Simulation summary

hexagonal Y3Mg3PdGe2 in P-62m | r²SCAN | unscreened plasma energy ħω_pl 2.4 eV | Fermi velocity vF (rms) 0.42 ×10⁶ m/s | density of states at the Fermi level for both spins 0.26 per eV per atom | total e–ph coupling constant 0.20 | λtr 0.21 | energy below which phonons contribute 50% of the transport coupling constant λtr 18 meV